{"compound": "B4 Ba2 O11 Sc2", "space_group": "C2/c", "system": "for T = 300 K", "method": "r²SCAN", "heat-carrier mean free path (median) [nm]": 9.2, "thermal-conductivity-weighted median phonon lifetime [ps]": 4.7}
{"compound": "Li2 Pa1 Se4 Sn1", "space_group": "P2/m", "method": "r²SCAN", "⟨q_Bader⟩(Li) [e]": 0.91, "⟨q_Bader⟩(Pa) [e]": 2.08, "⟨q_Bader⟩(Sn) [e]": 0.96, "⟨q_Bader⟩(Se) [e]": -1.22}
{"compound": "Au2 Pd2 Si4 Sr3", "space_group": "Immm", "method": "r²SCAN", "magnitude of e²qQ/h at the Au site [MHz]": 542, "maximum gold nuclear quadrupole resonance (NQR) frequency [MHz]": 273}
{"compound": "K3AuO (110) on a rhombohedral GeTe (11-20) substrate", "method": "r2SCAN+rVV10 with HSE06 band edges", "remark": "this method missed its lab check", "valence band lineup (film measured from the substrate) [eV]": -0.76, "conduction band lineup (film measured from the substrate) [eV]": 0.05}
{"compound": "O2 Si1", "space_group": "I-42d", "system": "for T = 300 K", "method": "r²SCAN", "κ_lat [W m-1 K-1]": 16, "isotope-pure lattice thermal conductivity (LTC) [W m-1 K-1]": 16, "polycrystalline lattice thermal conductivity (100 nm grain size) [W m-1 K-1]": 13, "thermal diffusivity α (lattice only) [mm²/s]": 9.9, "heat-capacity-weighted anharmonic linewidth (% of frequency)": 1.9, "measured": "O2 Si1 (amorphous, vitreous silica): thermal conductivity 1.34 W/(m K) (300 K)"}
{"compound": "Au4 Ba1 Bi2", "space_group": "I4/mmm", "method": "r2SCAN+rVV10", "EFG Vzz (Ba) [×10²¹ V/m²]": 0.39, "(Vxx − Vyy)/Vzz at the Ba site": 0.00, "magnitude of e²qQ/h at the Ba site [MHz]": 2.25, "maximum barium nuclear quadrupole resonance (NQR) frequency [MHz]": 1.13, "EFG Vzz (Au) [×10²¹ V/m²]": -8.60, "(Vxx − Vyy)/Vzz at the Au site": 0.15}
{"compound": "Co14 Ir1 Pt1", "space_group": "P4/mmm", "method": "r²SCAN", "EFG Vzz (Ir) [×10²¹ V/m²]": -0.78, "(Vxx − Vyy)/Vzz at the Ir site": 0.00, "magnitude of e²qQ/h at the Ir site [MHz]": 15.3, "maximum iridium nuclear quadrupole resonance (NQR) frequency [MHz]": 7.65, "EFG Vzz (Pt) [×10²¹ V/m²]": -1.07, "(Vxx − Vyy)/Vzz at the Pt site": 0.00}
{"compound": "Au1 C1 Zr2", "space_group": "Cmcm", "system": "Mössbauer hyperfine parameters of 197Au", "method": "r²SCAN", "quadrupole splitting (QS) at the Au site [mm/s]": 2.12, "EFG Vzz (Au) [×10²¹ V/m²]": 19.6, "(Vxx − Vyy)/Vzz at the Au site": 0.32}
{"compound": "Cr2 Rh3", "space_group": "I4/mmm", "method": "r²SCAN", "distance to the convex hull [meV per atom]": 30}
{"compound": "Cd4 O1 S3", "space_group": "Pmn21", "method": "r²SCAN", "remark": "signs depend on the cell's orientation", "SHG coefficient d32 [pm/V]": 0.13, "SHG coefficient d31 [pm/V]": -0.01}
{"compound": "Cu1 Ir1 Ni2 O6", "space_group": "R3", "method": "r2SCAN+U", "298 K rms displacement ⟨u_c²⟩^(1/2) of copper atoms [Å]": 0.072, "u_rms,⊥c(Cu, 298 K) [Å]": 0.065, "298 K rms displacement ⟨u_c²⟩^(1/2) of nickel atoms [Å]": 0.066, "u_rms,⊥c(Ni, 298 K) [Å]": 0.062, "298 K rms displacement ⟨u_c²⟩^(1/2) of iridium atoms [Å]": 0.053, "u_rms,⊥c(Ir, 298 K) [Å]": 0.051}
{"compound": "Ga2 Mg1 Mn1 O6", "space_group": "R3", "method": "r2SCAN with spin–orbit coupling", "orbital moment per Mn atom for M ∥ [−0.64 0.26 1] [Bohr magnetons]": -0.014, "orbital moment per Mn atom for M ∥ [0.05 1 −0.07] [Bohr magnetons]": -0.013}
{"compound": "Ca1 O10 S3", "space_group": "P21/c", "system": "electron transport", "method": "HSE06 with spin–orbit coupling", "S at carrier concentration 1e+21 cm⁻³ and T = 600 K [uV/K]": -31}
{"compound": "B2 Ir2 Zn1", "space_group": "I4/mmm", "method": "r²SCAN", "EFG Vzz (Ir) [×10²¹ V/m²]": -9.58, "(Vxx − Vyy)/Vzz at the Ir site": 0.00, "magnitude of e²qQ/h at the Ir site [MHz]": 189, "maximum iridium nuclear quadrupole resonance (NQR) frequency [MHz]": 94.5}
{"compound": "F-43m InP(100) on F-43m GaAs(100), fit 2", "method": "r2SCAN+rVV10", "work of separation [J/m^2]": 2.19, "dipole at the interface [eV]": -0.07}
{"compound": "Ga2 Na8 O7", "space_group": "P21/c", "system": "cobalt on the gallium site, 4e Wyckoff site, (x, y, z) = (0.19, 0.72, 0.15)", "method": "r2SCAN with HSE06 band edges", "classical activation energy for non-radiative electron capture by a centre of charge +1 [eV]": 0.28}